DFT results

## BaAc<sub>2</sub>PtO<sub>5</sub> (P4/mbm)
DFT (r2SCAN) results
electron effective mass in the ab plane: 0.64 m_0
electron effective mass along [001]: 1.2 m_0

## TlMnBr<sub>2</sub>Cl (P4/mmm)
hybrid DFT (HSE06) results
computed minimum direct band gap: 4.39 eV
computed electronic band gap E<sub>g</sub> with SOC included: 3.88 eV

## Ag2CuTeS4 (I-4)
DFT (r2SCAN) results
formation energy from the elements: -0.03 eV atom⁻¹

## TlMnMoF<sub>6</sub> (P-31c)
r2SCAN+U results
V<sub>zz</sub> at the Tl nucleus: -5.25 ×10²¹ V/m²
(V<sub>xx</sub> − V<sub>yy</sub>)/V<sub>zz</sub> at the Tl site: 0.00
V<sub>zz</sub> at the Mn nucleus: 2.35 ×10²¹ V/m²
(V<sub>xx</sub> − V<sub>yy</sub>)/V<sub>zz</sub> at the Mn site: 0.00
magnitude of the Mn quadrupole coupling constant: 18.8 MHz
max. NQR freq. (Mn): 5.63 MHz

## YRh4Ga3 (R-3m)
DFT (r2SCAN) results
V<sub>zz</sub> at the Y nucleus: -2.78 ×10²¹ V/m²
(V<sub>xx</sub> − V<sub>yy</sub>)/V<sub>zz</sub> at the Y site: 0.00

## Sr2Ir3Ge5 (Ibam)
DFT (r2SCAN) results
lightness in the CIE L*a*b* color space: 74
a* (CIELAB colour): 0.00
b* (CIELAB color): 5
chroma in the CIE L*a*b* colour space: 5

## Ni<sub>4</sub>Rh (I4/mmm)
DFT (r2SCAN) results
Ni–Ni nearest-neighbor distance: 2.45 angstrom
Rh–Rh nearest-neighbor distance: 2.55 angstrom

## MgNiBN (P4/nmm)
DFT (r2SCAN) results
N_3d(E<sub>F</sub>) of Ni in states/(eV·Ni atom): 0.23
N_2p(E<sub>F</sub>) of B in states/(eV·B atom): 0.072
N_2p(E<sub>F</sub>) of N in states/(eV·N atom): 0.081